## ordered In0.5Ga0.5O in R-3m, (11-20) surface plane, 9.0 Å film
GGA-PBEsol results
specific surface energy: 1.3 J/m²

## TaTiMoAl8Ni in P3m1
N12-SX results
calculated VBM–CBM gap: 0.0 eV

## CdHgSSe in Pm
LDA results
calculated HOMO-LUMO gap: 0.032 eV

## hR24-WB3 in R-3m
r²SCAN results
density of states N(E) averaged over approximately E_F ± 0.2 eV: 0.093 states/eV per atom

## Cu4Mg2TiSnS2Te6 in Cm
r²SCAN results
hole effective mass m_h* harmonically averaged over directions: 0.377 m_0
energy relative to the composition-weighted average of Cu2MgSnSTe3 and Cu2MgTiSTe3 in their Cm forms: 2.057 meV per atom

## Ta2AuAl in P4/mmm
MACE-MPA-0 (machine-learned potential) results
remark: without LO-TO splitting
ω_max(Γ): 270 cm-1

## Sc6AlN7 in R-3m, Ge substituting for N (site 1 of 4), 4.76% Ge
r²SCAN results
lattice parameter a: 3.172 Å
lattice parameter c: 54.54 Å
mean distance between the dopant and its 6 nearest neighbours: 2.470 Å
volumetric strain based on volume per atom: 3.497 %

## Cr2Rh3Zn in P4/mmm, (110) surface plane, 6.3 Å film
GGA-PBEsol results
specific surface energy: 2.1 J/m²

## ordered Hg0.2Zn0.8S0.6Se0.4 in Imm2
HSE results
lattice parameter a: 3.976 Å
lattice constant b: 3.976 Å
lattice parameter c: 28.27 Å
volumetric mass density: 5.324 g/cm3
average nearest-neighbour interatomic distance: 2.414 Å
minimum atomic pair distance r_min: 2.366 Å

## MgHfTiAg in Cmm2
MACE-MPA-0 (machine-learned potential) results
elastic stiffness c44: 62.85 GPa
Poisson's ratio (Voigt–Reuss–Hill average): 0.289
isotropic aggregate V_P: 4.245 km s⁻¹
transverse wave speed c_T in a polycrystalline solid: 2.314 km s⁻¹
Debye temperature from elastic wave velocities: 284.4 K

## Mn9Fe3Co2Ge2 in Pm
GGA-PBEsol results
remark: doubtful
total magnetic moment per atom: 1.2 μB/atom

## Hf6GaSb2 in P-62m, (10-10) surface plane, 19.4 Å film
r2SCAN-L results
remark: doubtful: it includes the strain energy of another functional's geometry
specific surface energy: 1.6 J/m²

## Ta3Mo2Rh in P4/mmm
r²SCAN results
lattice parameter a: 3.219 Å
lattice parameter c: 9.541 Å
volumetric mass density: 14.06 g/cm3
average nearest-neighbour interatomic distance: 2.756 Å
minimum atomic pair distance r_min: 2.735 Å

## PuRh3 in Pm-3m, (111) surface, 9.1 Å film
r²SCAN results
remark: doubtful
specific surface energy: 1.9 J/m²

## KZrTe2 in R3m, (11-20) surface plane, 6.1 Å film
HSE results
density of states N(E) averaged over approximately E_F ± 0.2 eV: 0.184 states/eV per atom

## MgPbSnS3 in P3m1, (11-20) surface plane, 4.0 Å film
r²SCAN results
remark: doubtful: it includes the strain energy of another functional's geometry
specific surface energy: 0.1 J/m²

## Pd4Cu3Ga2, (10-10) thin film, about 7 Å thick (on the ordered crystal's own axes), with Mn for the outermost Cu
HSE results
remark: doubtful
spin polarization ratio near the Fermi energy: 4.08 %

## Zr3Fe2Rh, (110) thin film, about 9 Å thick ({110} on the underlying cubic axes), with Co for the outermost Fe
GGA-PBEsol results
density of states N(E) averaged over approximately E_F ± 0.2 eV: 0.586 states/eV per atom
spin polarization ratio near the Fermi energy: 11.18 %
largest local spin magnetic moment μ_spin: 0.359 μ_B

## La2Ag2O5 in C2/m, (100) surface plane, 12.3 Å film
GGA-PBEsol results
density of states N(E) averaged over approximately E_F ± 0.2 eV: 0.280 states/eV per atom

## Mg14NiSn in P-6m2, neutral vacancy on the magnesium sublattice (next to 10 Mg and 2 Sn), 32-atom cell, from the pure elements
HSE results
remark: doubtful: it includes the strain energy of another functional's geometry
E_form: 0.8 eV

## ordered Cd0.25Zn0.75S0.75Te0.25 in Cm
Stillinger-Weber (force field) results
bulk modulus: 81 GPa

## Mg13Ag2 in P-1
r²SCAN results
density of states N(E) averaged over approximately E_F ± 0.4 eV: 0.331 states/eV per atom

## Y3GeTe2 in C2/m, (010) surface plane, 6.3 Å film
HSE results
remark: doubtful: it includes the strain energy of another functional's geometry
specific surface energy: 1.4 J/m²

## TiGaAl in I41/amd, (001) surface plane, 12.0 Å film
r²SCAN results
work function φ: 4.2 eV